cubic Mo(110)/tetragonal MgF2(100) junction, coincidence cell 2 by r2SCAN+rVV10 => d_min (film–substrate) 2.23 angstrom, dipole potential step across the interface 0.00227 eV
hexagonal Sr(0001)/tetragonal BaHCl(001) junction by r2SCAN+rVV10 => d_min (film–substrate) 3.02 angstrom, dipole potential step across the interface 0.620 eV
orthorhombic Y4C5(110)/cubic BeSe(110) junction by r2SCAN+rVV10 => d_min (film–substrate) 1.74 angstrom, dipole potential step across the interface -0.696 eV
orthorhombic ZrSi(010)/cubic SrO(100) junction by r2SCAN+rVV10 => d_min (film–substrate) 2.97 angstrom, dipole potential step across the interface 1.75 eV
cubic Cu(100)/tetragonal WO3(001) junction by r2SCAN+rVV10 => d_min (film–substrate) 1.96 angstrom, dipole potential step across the interface -1.87 eV
Pbcn Mo2C(101) on P42/nmc HfO2(101) by r2SCAN+rVV10 => d_min (film–substrate) 2.09 angstrom, dipole potential step across the interface -0.364 eV
cubic Al(100)/cubic MgO(100) junction, coincidence cell 2 by r2SCAN+rVV10 => d_min (film–substrate) 1.90 angstrom, dipole potential step across the interface 1.86 eV
I4/mcm CoSn2(101) on I4/mmm Ba2PbO4(001) by r2SCAN+rVV10 => d_min (film–substrate) 2.01 angstrom, dipole potential step across the interface 2.17 eV
hexagonal Co(0001)/tetragonal ZrO2(101) junction by r2SCAN+rVV10 => d_min (film–substrate) 2.04 angstrom, dipole potential step across the interface 0.556 eV
cubic Al(100)/monoclinic Y2Si2O7(110) junction by r2SCAN+rVV10 => d_min (film–substrate) 1.89 angstrom, dipole potential step across the interface 1.49 eV
hexagonal La(0001)/hexagonal GaN(0001)A junction by r2SCAN+rVV10 => d_min (film–substrate) 2.35 angstrom, dipole potential step across the interface -0.617 eV
rhombohedral Pt3Te4(0001)/cubic KH(110) junction, coincidence cell 2 by r2SCAN+rVV10 => d_min (film–substrate) 3.31 angstrom, dipole potential step across the interface 1.38 eV
tetragonal HfSiS(001)/tetragonal ZnGeAs2(100) junction by r2SCAN+rVV10 => d_min (film–substrate) 2.35 angstrom, dipole potential step across the interface -0.00905 eV
orthorhombic Cr3C2(100)/cubic C(100) junction, coincidence cell 3 by r2SCAN+rVV10 => d_min (film–substrate) 1.45 angstrom
P-6m2 TaN(11-20) on P63mc ZnO(11-20) by r2SCAN+rVV10 => d_min (film–substrate) 2.01 angstrom, dipole potential step across the interface 0.327 eV
R-3m LiPb(11-20) on Fm-3m MgO(100) by r2SCAN+rVV10 => d_min (film–substrate) 2.03 angstrom, dipole potential step across the interface 1.36 eV
cubic Al(100)/orthorhombic Ba2PdF6(100) junction by r2SCAN+rVV10 => d_min (film–substrate) 1.79 angstrom, dipole potential step across the interface -0.830 eV
Imm2 Cu2SnTe3(010) on Fm-3m MgO(100) by r2SCAN+rVV10 => d_min (film–substrate) 2.98 angstrom, dipole potential step across the interface 0.325 eV
cubic TiN(100)/tetragonal ZnSb2O6(100) junction by r2SCAN+rVV10 => d_min (film–substrate) 1.70 angstrom, dipole potential step across the interface -3.41 eV
W(110) [Im-3m]/tetragonal HfSiO4(110) junction, coincidence cell 2 by r2SCAN+rVV10 => d_min (film–substrate) 2.06 angstrom, dipole potential step across the interface 0.457 eV
Fm-3m MgO(100) on Fd-3m C(111) by r2SCAN+rVV10 => d_min (film–substrate) 1.48 angstrom
cubic PrCd(100)/tetragonal Cs2HgO2(001) junction by r2SCAN+rVV10 => d_min (film–substrate) 2.18 angstrom, dipole potential step across the interface 1.39 eV
cubic RuAl(100)/cubic PtP2(100) junction by r2SCAN+rVV10 => d_min (film–substrate) 2.21 angstrom, dipole potential step across the interface -0.911 eV
cubic VRh3(110)/orthorhombic AlGaN2(100) [wurtzite (11-20)] junction, coincidence cell 3 by r2SCAN+rVV10 => d_min (film–substrate) 1.80 angstrom, dipole potential step across the interface -0.282 eV